crystal & system & theory & remark & result \\
\hline
reaction [Pt(H$_{2}$O)$_{4}$]²⁺ + C$_{6}$H$_{5}$N$_{3}$ ⇌ [Pt(C$_{6}$H$_{5}$N$_{3}$)(H$_{2}$O)$_{3}$]²⁺ + H$_{2}$O in aqueous solution & ligand, in any protonation state: benzotriazole & DLPNO-CCSD(T)/CBS//B3LYP-D4 plus ωB97M-V/SMD solvation with no outer waters & the same calculation in ωB97M-V/SMD missed its lab check; the method's mean absolute error on like measurements is 9.5 log units & log10 of the binding constant at 25 °C 12.0 \\
amorphous In-Zn-O with In:Zn = 1:1 & Zn atom (bonded to 5 O; to 4 O without the defect; 3.95 Å from the defect) at interstitial H (charge -1; as a hydroxyl; nearest metals In at 2.6 Å, In at 2.6 Å, Zn at 2.7 Å, In at 2.7 Å and In at 2.9 Å) & HSE06 on r²SCAN geometries & such values missed their lab check; a learned potential made the glass; it may ionize in a larger cell; metals trap two of the electrons, and in HSE06 such forms are almost never as stable as charge +1 & quadrupole coupling C_Q of ⁶⁷Zn 11.0 MHz \\
baddeleyite-type hafnium(IV) oxide & substitutional Cu on the Hf site, charge +1, spin 1, about C1 symmetry, nucleus: Hf with 7 O at 2.06 to 2.17 Å, 4.44 Å from the atom with the most spin & r²SCAN on HSE06 geometries & hardly checked against measurements for such a metal; a lower, rearranged state exists; the ground state is unsure; the isotropic part lacks core polarization & isotropic ¹⁷⁷Hf hyperfine coupling a -11.7 MHz; axial ¹⁷⁷Hf hyperfine coupling b (A∥ = a + 2b) 0.32 MHz \\
clean InP(110) surface & reaction Ga (adatom) + In (top layer) → Ga (top layer) + In (adatom) (an adatom's exchange into the top layer), lateral cell area of 1.47 nm² & HSE06-D3(BJ)//r²SCAN+rVV10 & not checked against measurements & activation barrier 1.12 eV; reverse barrier 1.55 eV \\
gaseous AlH2(tBu) & name: (tert-butyl)dihydridoaluminium & ωB97X-D3(BJ) & - & Hirshfeld charge on the Al atom 0.49 e; Hirshfeld charge on each lone H on the central Al -0.17 e; Hirshfeld charge on the tert-butyl ligand -0.15 e \\
bare AlN(10-10) & Mo atom (in ClMoO2; bonded to 2 O and Cl, and to N of the surface) of the adsorbed product of the step MoO2Cl2 → MoO2Cl* + Cl*, coverage 1.08 per nm² & r²SCAN ΔSCF on r²SCAN+rVV10 geometries & its lab check passed, but had no case like this; its calibration, in a metal, may not carry over; the product may have lower forms; less sure, as electrons probably drifted into a level that the hole pulls down; functionals disagree widely; less sure for a transition metal in a compound & core-level Mo 3d5/2 binding energy (from the vacuum level of the adsorbate-free surface, calibrated to one measured line) 236.58 eV \\
a-InGaZnO (In:Ga:Zn = 2:1:1) & O atom (bonded to 3 In and 1 Ga; 2.66 Å from the defect) at interstitial H (charge -1; as a hydroxyl; nearest metals Ga at 2.4 Å, In at 2.7 Å, In at 2.9 Å, Zn at 2.9 Å and In at 3.1 Å) & DFT-r2SCAN & such values missed their lab check; a learned potential made the glass; the structure isn't a minimum in HSE06; it may ionize in a larger cell; metals trap two of the electrons, and in HSE06 such forms are almost never as stable as charge +1; includes a lasting rearrangement of the glass & quadrupole coupling C_Q of ¹⁷O -2.72 MHz; field-gradient asymmetry η 0.55 \\
aqueous cleavage of the Si-Si bond of SiH-Si across the dimer of a nine-atom cage cut from Si(100) and capped with H (a cluster model of silicon) by HF & reactants plus 3 explicit H2O, etchant conc. 1 M, direct non-adduct route & r²SCAN-D4/SMD//B3LYP-D4 & this method missed its lab check; the change with temperature is unreliable; rough, as its top isn't a saddle & log10 of the Eyring rate per bond in s⁻¹ (80 °C, 1 mol/L of etchant) -2.7 \\
SiCl$_{2}$CH$_{3}$* → CH$_{3}$* + SiCl$_{2}$* on Cu(111) & - & RPBE//rev-vdW-DF2 & not checked against measurements & reaction energy (each species adsorbed separately) 0.99 eV \\
Cl substituting for Si at the (011) twin boundary in MnP-type NiSi & 1.51 solute atoms per nm² & DFT-r2SCAN & - & shortest Cl-Ni distance 2.25 Å; Bader charge of the Cl solute -0.58 e; expansion normal to the boundary, relative to the clean one 0.07 Å \\
a vacancy of Se in free-standing monolayer 1T-ZrSe2 & - & rev-vdW-DF2 & depends on the cell's size; not checked against measurements & formation energy when neutral (from solid Se) 2.20 eV; formation energy when neutral (Zr-rich) 0.25 eV; formation energy when neutral (Se-rich) 2.20 eV \\
the gas-phase dissociative electron attachment e⁻ + PtCp(OH) → PtCp⁻ + OH & - & r²SCAN-D4//ωB97X-D3(BJ) & not checked against measurements & thermochemical threshold energy at 0 K 2.38 eV \\